First-principles data

crystal; space group; theory; lowest Γ-point phonon frequency excluding acoustic modes (imaginary reported as negative) [cm-1]; average ε∞
ClHNa₂; R3̄m; PBEsol+D3(BJ); 143.6; 2.903